Calculated properties

formula & system & functional & remark & result \\
\hline
bare W(110) & tetrakis(dimethylamido)molybdenum adsorbed on a full inhibitor layer of (dimethylamino)trimethylsilane (bound by SiMe3(NMe2) → SiC5H14N* + ½ H2; 2.0 per nm²), less one molecule per cell,, 1.48 nm² cell & r2SCAN+rVV10 & - & nearest-neighbor distance from the molecule's N to surface W 2.16 Å; nearest-neighbor distance from the molecule's Mo to surface W 2.69 Å; precursor Mo height above the top non-hydrogen atom of the undisturbed layer -2.6 Å; Bader charge of the adsorbate -0.84 e \\
bare WC(0001), ending in W & tetrakis(dimethylamido)hafnium adsorbed, 0.88 nm² cell & r2SCAN+rVV10 & - & nearest-neighbor distance from the molecule's N to surface W 2.34 Å; maximum adsorption-induced Hf–N bond stretching in the molecule 5 %; Bader charge of the adsorbate -0.39 e \\
amorphous WO$_{3}$ with 4.1 × 10¹⁴ OH/cm² (model of W native oxide) & (ethylcyclopentadienyl)(pyrrolyl)ruthenium adsorbed, 1.46 nm² cell & r2SCAN+rVV10 & one patch of a glass that a learned potential made & nearest-neighbor distance from the molecule's N to surface W 2.28 Å; Bader charge of the adsorbate 0.17 e \\